{"compound": "bare W(110)", "system": "reaction NMe2* → MeN=CH2* + H* (ligand's decomposition on a metal; following HNMe2 → NMe2* + H), 1.13 nm² cell", "method": "r2SCAN+rVV10", "Bader charge of the reacting C atom at the transition state [e]": 0.10, "Bader charge of the reacting N atom at the transition state [e]": -1.21, "Bader charge of the reacting H atom at the transition state [e]": -0.13}
{"compound": "aqueous cleavage of the Si-O bond of Si(OH)2-O in the ring Si(OH)2O(SiH2O)3 (a cluster model of SiO2) by two HF", "system": "associative reaction path, 1 M etchant as a preformed complex, 3 added explicit waters", "method": "ωB97M-V/SMD//B3LYP-D4", "remark": "this method missed its lab check; the change with temperature is unreliable", "Gibbs free energy barrier at 80 °C (largest rise from the reactants or any preceding minimum) [kJ mol⁻¹]": 64.8, "log10 k (Eyring, per bond, k in s⁻¹, 80 °C, 1 M preassociated etchant)": 3.3}
{"compound": "an α-In2Se3-type monolayer of AlInSe2Te (Se-Al-Te-In-Se from the bottom)", "system": "the polar form is the one with its fourfold metal below, lowest form kept from a search in a 2×2 cell, on the polar form's lattice, space group Cm", "method": "r2SCAN+rVV10", "remark": "not checked against measurements; only roughly relaxed, and may have returned to the polar or another known form", "ΔE_tot w.r.t. the polar polymorph [meV per 5-atom cell]": -45.00, "magnitude of the potential step across it [V]": 0.13, "thickness t between the top and bottom planes of atoms [Å]": 6.98}
{"compound": "the reaction CH2N(CH2)CH2* → CH2N(CH)CH2* + H* on Pt(111)", "method": "optB88-vdW//rev-vdW-DF2", "remark": "not checked against measurements", "reaction energy at infinite separation of the adsorbed species [eV]": 1.02}
{"compound": "amorphous In-Ga oxide (In:Ga = 3:1)", "system": "In atom (bonded to 5 O; to 6 O without the defect; 2.59 Å from the defect) at an O vacancy holding one H (charge +1; as H on metal; the missing O was bonded to 4 In; nearest metals In at 2.2 Å, In at 2.4 Å, In at 2.6 Å, In at 2.7 Å and Ga at 2.9 Å)", "method": "HSE06 on r2SCAN geometries", "remark": "such values missed their lab check, which had only other elements; a learned potential made the glass", "quadrupole coupling constant C_Q of ¹¹⁵In [MHz]": 174}
{"compound": "a Si dangling bond (backed by three Si) near the interface of HfO2 on Si(001)", "system": "0.6 Å into the Si from interface 1, the upper (001) face of Si against HfO2, total charge 0, reaction: Si• + HCl → Si-Cl + H", "method": "RPBE", "remark": "one path at one site in one model; the bonds that change differ from those named; the released atom ends up bonded, not free; not checked against measurements", "ΔE = E_final − E_initial [eV]": -1.21}
{"compound": "amorphous gallium-zinc oxide (2:1 Ga:Zn)", "system": "O atom (bonded to 2 Ga and 2 Zn; 3.78 Å from the defect) at an O vacancy (charge 0; the missing O was bonded to 2 Ga and 1 Zn; nearest metals Ga at 1.4 Å, Zn at 1.7 Å, Ga at 1.8 Å, Zn at 3.3 Å and Ga at 3.5 Å)", "method": "r2SCAN meta-GGA", "remark": "not checked against measurements; a learned potential made the glass; with the core hole its sign may differ", "initial-state O 1s core-level shift (CLS) from the mean O binding energy in the defect-free film [eV]": -0.18, "initial-state O 1s core-level binding energy shift relative to the same atom in the defect-free structure [eV]": 0.00}
{"compound": "initially clean TiN(100) with 1.4/nm² of its N exchanged for O", "system": "recoil ejection of Ti from the surface, kick along the outward normal to Ti, 4 Ti-N and 1 Ti-O bonds to the surface, 0.20 Å below the highest atom, 0.71 nm² cell at 0 K, one trajectory at 8.854 eV recoil", "method": "r2SCAN molecular dynamics", "elevation of Ti relative to its starting height at an elapsed time of 9.01 fs [Å]": 0.53, "elevation of Ti relative to its starting height at an elapsed time of 18.96 fs [Å]": 1.06, "elevation of Ti relative to its starting height at an elapsed time of 28.37 fs [Å]": 1.50, "elevation of Ti relative to its starting height at an elapsed time of 42.15 fs [Å]": 2.03, "elevation of Ti relative to its starting height at an elapsed time of 58.84 fs [Å]": 2.52, "elevation of Ti relative to its starting height at an elapsed time of 81.29 fs [Å]": 3.04}
{"compound": "H interstitial close to the Ge(110)/GeO2 interface", "system": "bonded to 2 Ge (charge +1) or 1 Ge (charge -1), 2.4 Å into Ge from interface 2", "method": "HSE06 hybrid DFT", "remark": "one site in one model", "net spin magnetic moment in charge state 0 [μB]": 1, "length of the shortest bond formed by the H atom, with Ge, charge state 0 [Å]": 1.560, "IAO atomic charge of H for the defect in charge state 0 [e]": -0.10, "Hirshfeld spin moment of the Ge atom carrying the most spin, charge state 0 [μB]": 0.37}
{"compound": "gaseous LaH(tBu)2", "system": "name: bis(tert-butyl)hydridolanthanum", "method": "ωB97X-D3(BJ)", "ZPE [eV]": 6.604}
{"compound": "niobium trialuminide (NbAl3)", "space_group": "I4/mmm", "system": "iron diffusion by exchange with a vacancy, substitutional on the Al site, paired with V_Al", "method": "RPBE on r2SCAN geometries", "remark": "not checked against measurements", "impurity–vacancy binding energy (positive if attractive) [eV]": -0.02}
{"compound": "gas-phase protolysis Cu(hfac)(vtms) + H2O2 → Cu(vtms)(OOH) + Hhfac", "system": "Hhfac: hexafluoroacetylacetone (enol), hfac: hexafluoroacetylacetonate, vtms: vinyltrimethylsilane, SiC5H12", "method": "ωB97X-D3(BJ)", "reaction entropy change ΔS at 298 K and a pressure of 1 bar [J/(mol K)]": 32.6, "ZPE contribution to the enthalpy of reaction [kJ mol⁻¹]": 0.8}
{"compound": "bare InP(110)", "system": "reaction H2O(g) → OH* + H* (dissociative adsorption; OH goes to the In atom and H to the P atom) at two top atoms that face each other across a trough (bare In and bare P), in-plane supercell area of 1.47 nm²", "method": "transition-state theory on RPBE//r2SCAN+rVV10", "remark": "r2SCAN+rVV10 missed its lab check on barriers", "log10 reaction rate (s⁻¹ per free site, from the gas, 1 Torr, 400 °C)": 0.3, "log10 reaction rate (s⁻¹ per free site, from the gas, 1 Torr, 550 °C)": 0.8, "log10 reaction rate (s⁻¹ per free site, from the gas, 1 Torr, 700 °C)": 1.1, "log10 of the first-order rate constant in s⁻¹ for barrier crossing from the adsorbed state at 400 °C": 7.6, "log10 of the first-order rate constant in s⁻¹ for barrier crossing from the adsorbed state at 550 °C": 8.6, "log10 of the first-order rate constant in s⁻¹ for barrier crossing from the adsorbed state at 700 °C": 9.3}
{"compound": "(001) surface of CuCl2", "system": "reaction Cu(tfac)* + Cl* + Htfac(g) → Cu(tfac)2* + HCl(g) (tfac = trifluoroacetylacetonate) at a top Cu atom (originally bonded to 4 Cl), surface area of 1.67 nm² per cell", "method": "r2SCAN+rVV10", "remark": "not checked against measurements; a lower magnetic state may exist; a state is an ion pair, not a neutral adsorbed molecule; its electronic state is in doubt", "ΔE of ligand uptake [eV]": 0.50}
{"compound": "wurtzite aluminum nitride", "space_group": "P63mc", "system": "cadmium replacing aluminum (Cd_Al), charge 0, spin 1/2, about C3v symmetry, nucleus: Al with 4 N at 1.89 to 1.90 Å, 2.8 Å from the atom with the most spin", "method": "HSE06 hybrid DFT", "remark": "the isotropic part lacks core polarization", "isotropic component of the aluminum-27 hyperfine interaction [MHz]": 5.39, "²⁷Al dipolar hyperfine coupling b (A_∥ = a_iso + 2b) [MHz]": 0.34}
{"compound": "monoclinic HfO2", "space_group": "P21/c", "system": "Mg on Hf's site next to a vacancy of O, on the O site with 3 Hf neighbours at a mean 2.08 Å, net spin 1 μB at charge +1 and 0 μB at charge 0", "method": "DD-r2SCAN", "remark": "one charge is never the lowest (negative U)", "trap level E_t − E_v (0/+) [eV]": 1.23, "trap depth E_c − E_t (0/+) [eV]": 5.35}
{"compound": "germanium-I", "system": "bismuth on a lattice site paired with arsenic on a lattice site (Bi_Ge–As_Ge), total spin moment of 1 μB in the +1 charge state and 0 μB in the 0 charge state", "method": "HISS", "remark": "one charge is never the lowest (negative U); it has rearranged away from the named sites; from an extrapolated curve; such values missed their lab check", "reorganisation energy λ for q = 0, starting at the q = +1 equilibrium geometry [eV]": 0.58}
{"compound": "reaction Ti(N(CH3)2)2Cl2(g) + 4 Si2H6(g) → TiSi2(s) + 2 CH3NCH2(g) + 2 SiH3Cl(g) + 2 H2(g) + 4 SiH4(g)", "method": "CCSD(T) with measured sublimation enthalpies and rev-vdW-DF2's formation energy of the solid", "Δ_rH(298 K) [eV]": 1.25}
{"compound": "low quartz (silica)", "system": "silicon vacancy paired with phosphorus replacing silicon (V_Si–P_Si), ground-state configuration in each charge state", "method": "HSE06 hybrid DFT", "remark": "depends on the cell's size; the supercell may bias an open shell's anisotropy; not checked against measurements", "shift of the defect formation energy on -1.5% hydrostatic volume change, q = +1, Fermi level pinned at the valence band maximum [meV]": -84, "shift of the defect formation energy on +1.5% hydrostatic volume change, q = +1, Fermi level pinned at the valence band maximum [meV]": 124, "strain-induced shift in formation energy under -2% in-plane biaxial strain on (001), q = +1, E_F = E_VBM [meV]": 29, "change in defect formation energy at -1% strain under uniaxial stress along [100] for charge state +1, most favorable orientation, Fermi level at the VBM [meV]": -67, "change in defect formation energy at +1% strain under uniaxial stress along [100] for charge state +1, most favorable orientation, Fermi level at the VBM [meV]": -33}
{"compound": "Rh-for-Ti substitution in amorphous Ti47N33O20", "system": "arithmetic mean over sites", "method": "PBEsol on r2SCAN geometries", "remark": "not checked against measurements; a learned potential made the glass; some hops don't start from their lowest state; sites were chosen for an easy hop of the host's atom", "solute–vacancy binding energy for an adjacent Ti vacancy (positive = attraction) [eV]": -0.22, "E_a(vacancy hop) − E_a(Ti self-hop), from barrier difference minus vacancy binding [eV]": -0.29}
{"compound": "free-standing (112) slab of tetragonal (P42/nmc) ZrO2 with 8 cation layers", "system": "indices for (a, b, c) = (3.6, 3.6, 5.2) Å, 3 HF(ads) per 37 Å² on each side", "method": "one-shot HSE06 on r2SCAN+rVV10 orbitals and geometries", "remark": "not checked against measurements; the bare film is only metastable; it may have no barrier to the lower form; only metastable", "ΔE per adsorbed HF with respect to the clean film (negative when adsorption is favored) [eV]": -1.928}
{"compound": "amorphous indium-gallium oxide (1:2 In:Ga)", "system": "Ga atom (bonded to 4 O; to 5 O without the defect; 3.98 Å from the defect) at an O vacancy (charge 0; the missing O was bonded to 1 In and 2 Ga; nearest metals Ga at 1.7 Å, In at 1.8 Å, Ga at 2.4 Å, Ga at 3.4 Å and Ga at 3.4 Å)", "method": "HSE06 on r2SCAN geometries", "remark": "such values missed their lab check; a learned potential made the glass; it may ionize in a larger cell", "C_Q (e²qQ/h) of ⁷¹Ga [MHz]": -27.3}
{"compound": "palladium silicide (Pd2Si)", "space_group": "P-62m", "system": "carbon in an interstitial position (C_i), most favorable C site, 2 Si + 3 Pd coordination, μ_C = μ(diamond)", "method": "r2SCAN+rVV10 on rescaled r2SCAN geometries", "remark": "not checked against measurements", "energy of solution ΔE_sol (ZPE not included) [eV]": 2.52}
{"compound": "wurtzite zinc oxide", "system": "silicon replacing zinc paired with nitrogen replacing oxygen (Si_Zn–N_O), charge +1, Cs symmetry, local vibrational mode: the highest of 10, shared by the defect's N and Si", "method": "PBEsol at r2SCAN's lattice", "remark": "its lab check passed, but had no case like this", "ω_harm [1/cm]": 899}
{"compound": "initially bare Al(100), then modified (added F: 3.1 per nm²)", "system": "recoil ejection of AlF from the surface, kick along the outward normal to the group AlF as a whole with ligands that it shared with its neighbours, which has 7 Al-Al and 1 F-Al bonds to the surface and whose Al lies 3.82 Å below the highest atom, 1.27 nm² cell at 0 K, one trajectory after a recoil of 5.907 eV, the departing fragment being the kicked atoms with any ligands that hung on them, less any that have broken away", "method": "r2SCAN molecular dynamics", "μ of the departing fragment within its integration spheres at 10.33 fs [μB]": 0.00, "μ of the departing fragment within its integration spheres at 21.96 fs [μB]": 0.00, "μ of the departing fragment within its integration spheres at 37.23 fs [μB]": 0.00, "μ of the departing fragment within its integration spheres at 53.97 fs [μB]": 0.00, "μ of the departing fragment within its integration spheres at 76.66 fs [μB]": 0.00, "μ of the departing fragment within its integration spheres at 115.89 fs [μB]": 0.00}
{"compound": "rupture of the Si–O linkage of Si(OH)F2-OH by HF acting together with H3O⁺ in water", "system": "associative reaction path, 1 M etchant as a preformed complex, 3 added explicit waters", "method": "DLPNO-CCSD(T)/CBS//B3LYP-D4 plus ωB97M-V/SMD solvation", "remark": "this method missed its lab check", "Gibbs energy ΔG of the post-reactive complex relative to the reactants at infinite separation (25 °C) [kJ mol⁻¹]": 3.7}
{"compound": "reaction CuI* + Zn* → ZnI* + Cu* on Cu(111)", "method": "harmonic transition-state theory on optB88-vdW//rev-vdW-DF2", "remark": "the same calculation in rev-vdW-DF2 missed its lab check on barriers; an adsorbate has partly split; no saddle, and the path may rise further", "300 °C reverse rate constant per site at unit coverages, log10(k/s⁻¹)": 12.2}
{"compound": "polar orthorhombic (Pca21) ZrO2 with Zn on 3.12% of the cation sites and compensating vacancies on 1.56% of the O sites", "system": "(111) film at 0% biaxial strain, one quasi-random Zr31ZnO63 cell, uniform polarization reversal with the polar and spacer layers swapping roles", "method": "HSE06 on r2SCAN+rVV10 geometries", "remark": "not checked against measurements", "polarization reversal barrier [meV per formula unit]": 38.0}
{"compound": "corundum (alumina)", "system": "oxygen vacancy paired with yttrium replacing aluminum (V_O–Y_Al), spin magnetic moments of 0 and 1 μB in charge states +2 and +1, respectively, metastable in charge state +1", "method": "r2SCAN meta-GGA", "remark": "this method missed its lab check", "trap level E_t − E_v (+/2+) [eV]": 2.92, "trap depth E_c − E_t (+/2+) [eV]": 4.23}
{"compound": "reaction of SiHClI2 with HCl to form SiCl2I2 and H2 in the gas phase", "method": "ωB97X-D3(BJ)", "S(TS) − S(separated reactants) at 298 K and 1 bar on the singlet spin surface [J/(mol K)]": -147.2, "change in zero-point energy on going from the free reactants to the singlet transition state [kJ mol⁻¹]": 0.1}
{"compound": "bare Si0.5Ge0.5(100), with buckled dimers (p(2×2))", "system": "surface Si atom (bonded to 3 Ge, and to F of the adsorbate; 0.4 Å below the adsorbate-free surface's top heavy atom) beside reacted F2 (split into 2 × F (on Si)), coverage 0.82 per nm²", "method": "r2SCAN+rVV10", "remark": "one random arrangement of the alloy; other products may be lower", "distance from Si to its nearest bonded Ge neighbour [Å]": 2.41, "largest bond length d(Si–Ge) [Å]": 2.50, "silicon–fluorine bond distance to the adsorbate [Å]": 1.61}
{"compound": "an O vacancy with added N near the interface of amorphous Al2O3 on amorphous InGaZnO4", "system": "0.7 Å into the amorphous InGaZnO4 from interface 2", "method": "HSE06 hybrid DFT", "remark": "one site in one model; a lower structure may be missing; the passivant doesn't stay bonded at the defect; includes a wider rearrangement of the stack; an unsure charge correction; its depth differs with its charge; not checked against measurements", "dissociation energy for release of a free N atom, E_F = E_VBM of a-InGaZnO4 [eV]": 7.87, "energy released on binding a free N atom, with the Fermi level at mid-gap of amorphous InGaZnO4 [eV]": 3.93}